gas-phase dissociative electron attachment e⁻ + MoCl3(NCMe)2 → MoCl2(NCMe)2⁻ + Cl, NCMe: acetonitrile by ωB97M-V//ωB97X-D3(BJ) (remark: not checked against measurements; a ground state's spin is unsure) -> thermochemical threshold energy at 0 K 3.28 eV
bare TiN(100), 1-hexene adsorbed, 1.16 nm² cell, gas at 10 Pa by transition-state theory on optB88-vdW//r2SCAN+rVV10 (remark: not checked against measurements; crowded by its periodic images) -> log10 of the equilibrium fractional coverage by the intact molecule, ignoring reactions (250 °C) -5.7
gas-phase dissociative ionization e⁻ + ZnMe(OSiH3) → Zn(OSiH3)⁺ + CH3 + 2 e⁻ by B2GP-PLYP-D3(BJ)//ωB97X-D3(BJ) (remark: not checked against measurements) -> thermochemical threshold energy at 0 K 11.93 eV
SiMe3(OEt) adsorbed on amorphous Al2O3 with 7.2 OH per nm², undissociated, 0.90 molecules/nm² by r2SCAN+rVV10 (remark: one small patch, and a learned potential made the glass; the surface is metastable, as it has a lower form) -> net Bader charge on the adsorbate 0.00 e, vacuum level shift on adsorption -0.76 eV
EtNH2 adsorbed on bare Cu(111), undissociated, 1.14 molecules/nm² by r2SCAN+rVV10 -> net Bader charge on the adsorbate 0.08 e, work function change on adsorption -1.21 eV
an O vacancy with added H near the interface of amorphous SiO2 on amorphous InGaZnO4, 2.2 Å into the amorphous InGaZnO4 from interface 1 by DFT (r2SCAN) (remark: one site in one model; shallow levels aren't counted; the passivant doesn't stay bonded at the defect; includes a wider rearrangement of the stack; its depth differs with its charge) -> stable charge across the gap of amorphous InGaZnO4 3 e
a free-standing (11-20) film of 10 cation layers cut from wurtzite (P63mc) GaN, with 1 NH3 taken up on each face per 29 Å² cell by one-shot HSE06 on r2SCAN+rVV10 orbitals and geometries (remark: this method missed its lab check; sensitive to the arrangement of H; the k-mesh can miss a band edge) -> ionisation energy (from the bulk band edge, mean of both faces) 5.98 eV
the gas-phase dissociation Ir(CO)2 → Ir(CO) + CO by CCSD(T)//ωB97X-D3(BJ) (remark: not checked against measurements) -> bond dissociation energy at 0 K 1.92 eV